Computed values

compound, space group, system, method, remark, result
9R lithium, No. 166, "neutral vacancy (V(Li)) (site 2 of 2), 48-site supercell", GGA-PBEsol, -, electronic DOS in a window of about ±0.4 eV centered on the Fermi energy 0.473 states/eV per atom
TiAl2GaO6, R3, -, optB88-vdW, -, electronic DOS in a window of about ±0.4 eV centered on the Fermi energy 0.324 states/eV per atom; near-E_F spin polarization 98.37 %; max. atomic spin moment m_s 0.865 Bohr magnetons
germanium diselenide (GeSe₂), No. 164, "aluminum incorporated on the germanium sublattice (Al(Ge)), 1 out of 9", r2SCAN+rVV10, doubtful, electronic DOS in a window of about ±0.4 eV centered on the Fermi energy 0.295 states/eV per atom
CuNi3Zn4, I4/mmm, "Ag substituting for Ni (next to 4 Ni and 8 Zn), under +1.6% of biaxial strain in the (001) plane, 16.7% Ag", r2SCAN+rVV10, -, electronic DOS in a window of about ±0.4 eV centered on the Fermi energy 0.391 states/eV per atom
Ta5NbN6, Cm, "neutral Ta vacancy (site 4 of 4), 24-atom cell", GGA-PBEsol, doubtful, electronic DOS in a window of about ±0.4 eV centered on the Fermi energy 0.238 states/eV per atom
Ag₂Au, No. 164, "indium incorporated on the silver sublattice (In(Ag)), dopant: In, 12.5%", GGA-PBEsol, -, electronic DOS in a window of about ±0.4 eV centered on the Fermi energy 0.264 states/eV per atom
CSi₅, No. 119, "boron incorporated on the carbon sublattice (B(C)), 1 out of 5", r²SCAN, doubtful, electronic DOS in a window of about ±0.4 eV centered on the Fermi energy 0.131 states/eV per atom
NbSSe, -, "2D sheet, with +1% equibiaxial strain applied in the sheet plane", GGA-PBE, doubtful, electronic DOS in a window of about ±0.4 eV centered on the Fermi energy 0.702 states/eV per atom